{"formula": "CaO12Sn4Sr3", "sg": "Pm", "case": "absolute temperature 300 K", "xc": "DFT (r2SCAN)", "κph ∥ a [W/m-K]": 4.6, "κL along b [W/m-K]": 4.4, "lattice thermal conductivity along [001] [W/m-K]": 4.5}
{"formula": "Al2S4Sr", "sg": "Fddd", "case": "absolute temperature 300 K", "xc": "DFT (r2SCAN)", "κ_lat [W/m-K]": 3.1, "isotope-pure lattice thermal conductivity (LTC) [W/m-K]": 3.1, "κph with boundary scattering for 100 nm grains [W/m-K]": 2.0, "lattice contribution to the thermal diffusivity [mm²/s]": 2.0, "constant-volume heat capacity [MJ/(m³ K)]": 1.52, "anharmonic phonon linewidth as a percentage of phonon frequency (weighted by heat capacity)": 1.4}
{"formula": "Ba2MnO6Ti", "sg": "R-3m", "case": "absolute temperature 600 K", "xc": "r²SCAN+U", "κph ∥ a [W/m-K]": 2.9, "κL along b [W/m-K]": 2.9, "lattice thermal conductivity along [001] [W/m-K]": 3.4}
{"formula": "WC-type MoN", "sg": "P-6m2", "case": "absolute temperature 300 K", "xc": "DFT (r2SCAN)", "remark": "metallic, and in good metals electrons carry most of the heat; the lattice part leaves out scattering by electrons, so may be too high", "κph ∥ a [W/m-K]": 13, "κL along b [W/m-K]": 13, "lattice thermal conductivity along [001] [W/m-K]": 20, "experiment": "MoN (phase not stated): thermal conductivity 16 W/(m K) (ceramic, 298 K, pressed and sintered)"}
{"formula": "Cu2SSiTe3Zn", "sg": "Cm", "case": "absolute temperature 300 K", "xc": "DFT (r2SCAN)", "κph ∥ a [W/m-K]": 6.0, "κL along b [W/m-K]": 6.4, "lattice thermal conductivity along [001] [W/m-K]": 5.9}
{"formula": "As2O6Sr", "sg": "P6_3/mcm", "case": "absolute temperature 600 K", "xc": "DFT (r2SCAN)", "κph ∥ a [W/m-K]": 9.0, "κL along b [W/m-K]": 9.0, "lattice thermal conductivity along [001] [W/m-K]": 3.9}
{"formula": "NaP4N7", "sg": "C2/c", "case": "at 300 K", "xc": "DFT (r2SCAN)", "κph ∥ a [W/m-K]": 13, "κL along b [W/m-K]": 18, "lattice thermal conductivity along [001] [W/m-K]": 30}
{"formula": "sinhalite (AlBMgO4)", "case": "absolute temperature 600 K", "xc": "DFT (r2SCAN)", "κph ∥ a [W/m-K]": 5.5, "κL along b [W/m-K]": 10, "lattice thermal conductivity along [001] [W/m-K]": 11}
{"formula": "Bi2HfMgO6", "sg": "P2_1/c", "case": "absolute temperature 300 K", "xc": "DFT (r2SCAN)", "κph ∥ a [W/m-K]": 2.0, "κL along b [W/m-K]": 1.8, "lattice thermal conductivity along [001] [W/m-K]": 1.9}
{"formula": "Mg2BN2Br", "sg": "C2/c", "case": "at 600 K", "xc": "DFT (r2SCAN)", "κph ∥ a [W/m-K]": 2.5, "κL along b [W/m-K]": 2.3, "lattice thermal conductivity along [001] [W/m-K]": 2.1}
{"formula": "orthorhombic AgAlO2", "case": "absolute temperature 300 K", "xc": "DFT (r2SCAN)", "κph ∥ a [W/m-K]": 1.6, "κL along b [W/m-K]": 1.8, "lattice thermal conductivity along [001] [W/m-K]": 1.7}
{"formula": "Ge2SeTe", "sg": "R3m", "case": "absolute temperature 600 K", "xc": "r²SCAN+rVV10", "κph ∥ a [W/m-K]": 1.9, "κL along b [W/m-K]": 1.9, "lattice thermal conductivity along [001] [W/m-K]": 0.36}
{"formula": "In(SeO3)F", "sg": "P-1", "case": "at 300 K", "xc": "DFT (r2SCAN)", "κph ∥ a [W/m-K]": 2.9, "κL along b [W/m-K]": 2.8, "lattice thermal conductivity along [001] [W/m-K]": 2.7}
{"formula": "monoclinic MoO6Sm2", "case": "absolute temperature 600 K", "xc": "DFT (r2SCAN)", "κ_lat [W/m-K]": 1.7, "isotope-pure lattice thermal conductivity (LTC) [W/m-K]": 1.8, "κph with boundary scattering for 100 nm grains [W/m-K]": 1.6, "lattice contribution to the thermal diffusivity [mm²/s]": 0.62, "constant-volume heat capacity [MJ/(m³ K)]": 2.84, "anharmonic phonon linewidth as a percentage of phonon frequency (weighted by heat capacity)": 5.0}
{"formula": "trigonal Se", "sg": "P3_121", "case": "absolute temperature 600 K", "xc": "r²SCAN+rVV10", "κph ∥ a [W/m-K]": 0.49, "κL along b [W/m-K]": 0.49, "lattice thermal conductivity along [001] [W/m-K]": 2.4}
{"formula": "CaP2Si", "sg": "P4_12_12", "case": "absolute temperature 300 K", "xc": "DFT (r2SCAN)", "κ_lat [W/m-K]": 2.0, "isotope-pure lattice thermal conductivity (LTC) [W/m-K]": 2.0, "κph with boundary scattering for 100 nm grains [W/m-K]": 1.5, "lattice contribution to the thermal diffusivity [mm²/s]": 1.2, "constant-volume heat capacity [MJ/(m³ K)]": 1.68, "anharmonic phonon linewidth as a percentage of phonon frequency (weighted by heat capacity)": 1.5}
{"formula": "FNTh", "sg": "R-3m", "case": "absolute temperature 300 K", "xc": "DFT (r2SCAN)", "κ_lat [W/m-K]": 8.4, "isotope-pure lattice thermal conductivity (LTC) [W/m-K]": 8.5, "κph with boundary scattering for 100 nm grains [W/m-K]": 5.3, "lattice contribution to the thermal diffusivity [mm²/s]": 3.8, "constant-volume heat capacity [MJ/(m³ K)]": 2.21, "anharmonic phonon linewidth as a percentage of phonon frequency (weighted by heat capacity)": 1.6}
{"formula": "FePtSb2Zr2", "sg": "I-42d", "case": "absolute temperature 300 K", "xc": "DFT (r2SCAN)", "κ_lat [W/m-K]": 9.5, "isotope-pure lattice thermal conductivity (LTC) [W/m-K]": 9.7, "κph with boundary scattering for 100 nm grains [W/m-K]": 5.8, "lattice contribution to the thermal diffusivity [mm²/s]": 4.9, "constant-volume heat capacity [MJ/(m³ K)]": 1.93, "anharmonic phonon linewidth as a percentage of phonon frequency (weighted by heat capacity)": 0.56}
{"formula": "Ca2NNbO3", "sg": "Cmc2_1", "case": "absolute temperature 300 K", "xc": "DFT (r2SCAN)", "κ_lat [W/m-K]": 7.7, "isotope-pure lattice thermal conductivity (LTC) [W/m-K]": 7.8, "κph with boundary scattering for 100 nm grains [W/m-K]": 5.0, "lattice contribution to the thermal diffusivity [mm²/s]": 3.4, "constant-volume heat capacity [MJ/(m³ K)]": 2.30, "anharmonic phonon linewidth as a percentage of phonon frequency (weighted by heat capacity)": 1.8}
{"formula": "La4N2Te3", "sg": "C2/m", "case": "absolute temperature 600 K", "xc": "r²SCAN+rVV10", "κph ∥ a [W/m-K]": 0.60, "κL along b [W/m-K]": 1.6, "lattice thermal conductivity along [001] [W/m-K]": 0.72}
{"formula": "Ca2OTe", "sg": "P4/nmm", "case": "at 600 K", "xc": "DFT (r2SCAN)", "κph ∥ a [W/m-K]": 2.7, "κL along b [W/m-K]": 2.7, "lattice thermal conductivity along [001] [W/m-K]": 2.0}
{"formula": "DyMnO3", "sg": "Pnma", "case": "absolute temperature 300 K", "xc": "r²SCAN+U", "κph ∥ a [W/m-K]": 5.0, "κL along b [W/m-K]": 6.4, "lattice thermal conductivity along [001] [W/m-K]": 5.5}
{"formula": "6H-SZn", "case": "absolute temperature 300 K", "xc": "DFT (r2SCAN)", "κph ∥ a [W/m-K]": 32, "κL along b [W/m-K]": 32, "lattice thermal conductivity along [001] [W/m-K]": 28, "experiment": "SZn (phase not stated): thermal conductivity 0.26 W/(cm K), or 26 W/(m K) (300 K); SZn (wurtzite, P63mc): thermal conductivity 27 W/(m K) (in the basal plane)"}
{"formula": "Ta6S", "sg": "C2/c", "case": "at 600 K", "xc": "DFT (r2SCAN)", "remark": "metallic, and in good metals electrons carry most of the heat; the lattice part leaves out scattering by electrons, so may be too high", "κ_lat [W/m-K]": 3.4, "isotope-pure lattice thermal conductivity (LTC) [W/m-K]": 3.4, "κph with boundary scattering for 100 nm grains [W/m-K]": 2.4, "lattice contribution to the thermal diffusivity [mm²/s]": 1.4, "constant-volume heat capacity [MJ/(m³ K)]": 2.33, "anharmonic phonon linewidth as a percentage of phonon frequency (weighted by heat capacity)": 1.3}